Calculated properties

Crystal  System  Functional  Remark  Vacuum level at the polarization's positive face minus that at its negative face [eV]
free-standing (111) slab of polar orthorhombic (Pca21) Hf0.5Zr0.5O2 with 5 cation layers  polar axis: c, cation order: alternating Hf/Zr planes, added O (as peroxide): 4 per face per 45 Å² cell  LDA on r2SCAN+rVV10 geometries  not checked against measurements  -1.02